Simulation summary

PtZn8 (I4/mmm) by r2SCAN meta-GGA -> volumetric mass density 9.434 g/cc, mean NN distance 2.697 Å, lattice parameter a 8.169 Å, cell parameter along the c axis 3.788 Å, mean distance between the zinc site and the 12 closest atoms 2.708 Å
Fe2Pt2MnNi2 (C2/m) by DFT (PBEsol) -> volumetric mass density 12.88 g/cc, mean NN distance 2.564 Å, lattice parameter a 8.301 Å, lattice constant b 3.623 Å, cell parameter along the c axis 5.836 Å, β (conventional cell) 97.79 °
Al5N3As2 (C2) by r2SCAN meta-GGA -> volumetric mass density 3.798 g/cc, mean NN distance 2.020 Å, lattice parameter a 10.71 Å, lattice constant b 4.866 Å, cell parameter along the c axis 7.642 Å, β (conventional cell) 134.1 °
monteponite (cadmium oxide), biaxially strained by -1% in the (001) plane by r2SCAN meta-GGA -> volumetric mass density 8.169 g/cc, mean NN distance 2.339 Å, smallest first-neighbour distance of cadmium 2.339 Å, longest Cd bond length in the first coordination shell 2.386 Å, out-of-plane strain normal to (001) 1.027 % [measured: unstrained CdO (cubic, Fm-3m): density 8150 kg/m³ (298 K)]
Mg2YWO6 (R3) by r2SCAN meta-GGA -> volumetric mass density 6.088 g/cc, mean NN distance 2.016 Å, lattice parameter a 5.316 Å, cell parameter along the c axis 13.95 Å, mean distance between the yttrium site and the 6 closest atoms 2.300 Å
Ca2Cu3Zn (R-3m) by DFT (PBEsol) -> volumetric mass density 5.369 g/cc, mean NN distance 2.767 Å, lattice parameter a 5.321 Å, cell parameter along the c axis 12.72 Å, mean distance between the copper site and the 12 closest atoms 2.867 Å
SrPtBr6 (R-3) by HSE06 hybrid DFT -> volumetric mass density 5.023 g/cc, mean NN distance 2.556 Å, lattice parameter a 6.800 Å, cell parameter along the c axis 18.88 Å, mean distance between the platinum site and the 6 closest atoms 2.472 Å
Cd2BiSbO6 (R-3) by r2SCAN meta-GGA -> volumetric mass density 7.567 g/cc, mean NN distance 2.082 Å, lattice parameter a 5.626 Å, cell parameter along the c axis 15.65 Å, mean distance between the cadmium site and the 3 closest atoms 2.210 Å
Sr2CoIn2O6 (C2/m) by r2SCAN meta-GGA -> volumetric mass density 5.526 g/cc, mean NN distance 2.070 Å, lattice parameter a 9.826 Å, lattice constant b 6.143 Å, cell parameter along the c axis 6.092 Å, β (conventional cell) 113.8 °
In8P3Sb5 (Cm), Cm chemical order, 46% hetero-pairs by r2SCAN meta-GGA -> volumetric mass density 5.344 g/cc, mean NN distance 2.663 Å, lattice parameter a 14.82 Å, lattice constant b 4.463 Å, cell parameter along the c axis 15.46 Å, β (conventional cell) 100.1 °
SrPd5 (F-43m) by DFT (PBEsol) -> volumetric mass density 9.820 g/cc, mean NN distance 2.789 Å, lattice parameter a 7.484 Å, average first-shell bond length around the Pd site 2.842 Å [measured: SrPd5 (Cu5Ca type, P6/mmm): density 9.266 g/cm³]
Hf4RuRh (P4/mmm) by r2SCAN meta-GGA -> volumetric mass density 13.82 g/cc, mean NN distance 2.806 Å, lattice parameter a 3.242 Å, mean distance between the hafnium site and the 14 closest atoms 3.089 Å
LuScTl2Se4 (P2/m) by r2SCAN meta-GGA -> volumetric mass density 7.221 g/cc, mean NN distance 2.896 Å, lattice parameter a 6.973 Å, lattice constant b 4.026 Å, cell parameter along the c axis 8.078 Å, β (conventional cell) 106.7 °
In2B2PSb3 (R3m) by r2SCAN meta-GGA -> volumetric mass density 5.713 g/cc, mean NN distance 2.354 Å, lattice parameter a 3.503 Å, cell parameter along the c axis 106.3 Å, mean distance between the boron site and the 4 closest atoms 2.186 Å
iron telluride (I4/m) by r2SCAN meta-GGA -> volumetric mass density 6.807 g/cc, mean NN distance 2.563 Å, lattice parameter a 9.441 Å, cell parameter along the c axis 4.017 Å, mean distance between the iron site and the 7 closest atoms 2.653 Å [measured: FeTe (tetragonal, P4/nmm): density 6.8 g/cm³ (298 K)]
Sn4PbSi3 (Amm2) by r2SCAN meta-GGA -> volumetric mass density 5.379 g/cc, mean NN distance 2.593 Å, lattice parameter a 4.367 Å, lattice constant b 8.664 Å, cell parameter along the c axis 12.50 Å, mean distance between the lead site and the 4 closest atoms 2.794 Å